Calculated properties

Calculations on BaSr in Pm-3m with PET-OMAD-S (machine-learned potential) yield an isotropic aggregate VP of 2.292 km/s, a polycrystalline shear wave velocity of 1.292 km/s and an elastic Debye temperature θD of 112.3 K. With PET-OMAD-S (machine-learned potential), we obtain for SnS2 in Fd-3m an isotropic aggregate VP of 4.266 km/s, a polycrystalline shear wave velocity of 2.577 km/s and an elastic Debye temperature θD of 298.6 K. With HSE06 hybrid DFT, we obtain for ScCu4Ga in F-43m an isotropic aggregate VP of 5.194 km/s, a polycrystalline shear wave velocity of 2.879 km/s and an elastic Debye temperature θD of 396.5 K. With PET-OMat-S (machine-learned potential), we obtain for SrLaAuGa in F-43m an isotropic aggregate VP of 3.152 km/s, a polycrystalline shear wave velocity of 1.588 km/s and an elastic Debye temperature θD of 174.8 K. With GGA-PBEsol, we obtain for Y2Na2S2TeSe in Amm2 an isotropic aggregate VP of 4.823 km/s, a polycrystalline shear wave velocity of 2.770 km/s and an elastic Debye temperature θD of 315.5 K. With PET-OMAD-S (machine-learned potential), we obtain for InGaN2 in Cm an isotropic aggregate VP of 6.096 km/s, a polycrystalline shear wave velocity of 3.270 km/s and an elastic Debye temperature θD of 458.1 K. Calculations on CaTiZnGa in F-43m with GGA-PBEsol yield an isotropic aggregate VP of 4.672 km/s, a polycrystalline shear wave velocity of 2.439 km/s and an elastic Debye temperature θD of 306.3 K. With GGA-PBEsol, we obtain for AlIn3P2Sb2 in Cm an isotropic aggregate VP of 4.304 km/s, a polycrystalline shear wave velocity of 2.337 km/s and an elastic Debye temperature θD of 255.4 K. With PET-OMAD-S (machine-learned potential), we obtain for MgY2Ag in Fm-3m an isotropic aggregate VP of 3.954 km/s, a polycrystalline shear wave velocity of 2.027 km/s and an elastic Debye temperature θD of 232.7 K. With GGA-PBEsol, we obtain for CoCuAg8 in Cmmm (remark: not the ground state) an isotropic aggregate VP of 4.176 km/s, a polycrystalline shear wave velocity of 1.992 km/s and an elastic Debye temperature θD of 267.3 K. With MACE-MPA-0 (machine-learned potential), we obtain for LiYNiSi in F-43m an isotropic aggregate VP of 6.024 km/s, a polycrystalline shear wave velocity of 3.417 km/s and an elastic Debye temperature θD of 455.5 K. With GGA-PBEsol, we obtain for Ca2MgY3Te3Se3 in Cm an isotropic aggregate VP of 4.389 km/s, a polycrystalline shear wave velocity of 2.487 km/s and an elastic Debye temperature θD of 278.6 K. Calculations on TiNb2Fe2Pd in I4mm with GGA-PBEsol yield an isotropic aggregate VP of 5.896 km/s, a polycrystalline shear wave velocity of 2.838 km/s and an elastic Debye temperature θD of 393.5 K. Calculations on PdNiIn2 in Fm-3m with MACE-MPA-0 (machine-learned potential) yield an isotropic aggregate VP of 3.957 km/s, a polycrystalline shear wave velocity of 1.674 km/s and an elastic Debye temperature θD of 219.9 K. With GGA-PBEsol, we obtain for MgBe2ZnSeS3 in Cm an isotropic aggregate VP of 6.156 km/s, a polycrystalline shear wave velocity of 3.305 km/s and an elastic Debye temperature θD of 419.1 K. With MACE-MPA-0 (machine-learned potential), we obtain for HfHgCu4 in F-43m an isotropic aggregate VP of 4.104 km/s, a polycrystalline shear wave velocity of 2.134 km/s and an elastic Debye temperature θD of 291.9 K. Calculations on VW2N3 in Cm with GGA-PBEsol yield an isotropic aggregate VP of 7.222 km/s, a polycrystalline shear wave velocity of 4.146 km/s and an elastic Debye temperature θD of 646.8 K. Calculations on RuCuAl6 in Fm-3m with r2SCAN meta-GGA yield an isotropic aggregate VP of 6.264 km/s, a polycrystalline shear wave velocity of 2.875 km/s and an elastic Debye temperature θD of 397.9 K. Calculations on Ca4H7F in P-43m with r2SCAN meta-GGA yield an isotropic aggregate VP of 7.103 km/s, a polycrystalline shear wave velocity of 4.284 km/s and an elastic Debye temperature θD of 595.1 K. With PET-OMat-S (machine-learned potential), we obtain for NiAu3Al8 in Pm-3m an isotropic aggregate VP of 4.668 km/s, a polycrystalline shear wave velocity of 2.032 km/s and an elastic Debye temperature θD of 262.2 K. Calculations on In4TeS3 in Pm with r2SCAN meta-GGA yield an isotropic aggregate VP of 2.982 km/s, a polycrystalline shear wave velocity of 1.818 km/s and an elastic Debye temperature θD of 198.5 K. Calculations on LuRhPt in Imma with GGA-PBEsol yield an isotropic aggregate VP of 4.394 km/s, a polycrystalline shear wave velocity of 2.274 km/s and an elastic Debye temperature θD of 293.4 K. With PET-OMAD-S (machine-learned potential), we obtain for zinc-blende MgSe in F-43m an isotropic aggregate VP of 4.246 km/s, a polycrystalline shear wave velocity of 1.849 km/s and an elastic Debye temperature θD of 209.4 K. Calculations on AgCo4Sn in F-43m with MACE-MPA-0 (machine-learned potential) yield an isotropic aggregate VP of 4.654 km/s, a polycrystalline shear wave velocity of 2.186 km/s and an elastic Debye temperature θD of 307.2 K. With GGA-PBEsol, we obtain for NbW2C2N in Amm2 an isotropic aggregate VP of 7.437 km/s, a polycrystalline shear wave velocity of 4.468 km/s and an elastic Debye temperature θD of 673.3 K. With r2SCAN meta-GGA, we obtain for MgGa2TeSe3 in P1 an isotropic aggregate VP of 3.679 km/s, a polycrystalline shear wave velocity of 2.073 km/s and an elastic Debye temperature θD of 227.9 K. Calculations on Mg2PbO4 in Fd-3m with SevenNet-0 (machine-learned potential) yield an isotropic aggregate VP of 5.193 km/s, a polycrystalline shear wave velocity of 2.578 km/s and an elastic Debye temperature θD of 371.6 K. Calculations on CsK2P in Fm-3m with PET-MAD-S 1.6 (machine-learned potential) yield an isotropic aggregate VP of 3.121 km/s, a polycrystalline shear wave velocity of 1.591 km/s and an elastic Debye temperature θD of 164.9 K. Calculations on ScRu2RhB2 in Cmmm with GGA-PBEsol yield an isotropic aggregate VP of 6.966 km/s, a polycrystalline shear wave velocity of 3.759 km/s and an elastic Debye temperature θD of 540.2 K. With SevenNet-l3i5+D3(BJ) (machine-learned potential), we obtain for KNa2As in Fm-3m an isotropic aggregate VP of 3.944 km/s, a polycrystalline shear wave velocity of 2.163 km/s and an elastic Debye temperature θD of 249.0 K. Calculations on BNbO4 in F-43m with SevenNet-0 (machine-learned potential) yield an isotropic aggregate VP of 8.305 km/s, a polycrystalline shear wave velocity of 3.450 km/s and an elastic Debye temperature θD of 438.1 K. Calculations on LaCu4In in F-43m with PET-OMat-S (machine-learned potential) yield an isotropic aggregate VP of 3.966 km/s, a polycrystalline shear wave velocity of 2.048 km/s and an elastic Debye temperature θD of 265.7 K.